Crystal; Symmetry; System; Method; Result
CdCu2SiSe2S2; #5; at 300 K; DFT-r2SCAN; "median free path ℓ of the phonons that carry heat 120 nm; median speed of heat-carrying phonons 2.3 km/s; median lifetime of heat-carrying phonons 46 ps"
AlAgGeTe4; #82; holes; HSE06 + SOC; "Seebeck coefficient (1e+18 cm⁻³ doping, 900 K) 561 μV/K; Seebeck coefficient (1e+19 cm⁻³ doping, 900 K) 415 μV/K; Seebeck coefficient (1e+20 cm⁻³ doping, 900 K) 244 μV/K; Seebeck coefficient (1e+21 cm⁻³ doping, 900 K) 114 μV/K"
M-fergusonite NbSmO4; -; at 600 K; DFT-r2SCAN; "median free path ℓ of the phonons that carry heat 5.4 nm; median speed of heat-carrying phonons 2.9 km/s; median lifetime of heat-carrying phonons 1.8 ps"
Sr2Al2SiO7; P21; -; DFT-r2SCAN; "ω_max 1049 cm-1; maximum ω_LO(Γ) 1049 cm-1; average phonon frequency 433 cm-1; Θ_D from the first moment of the phonon DOS 830 K; largest phonon DOS gap 89 cm-1; vibrational zero-point energy 80.5 meV atom⁻¹"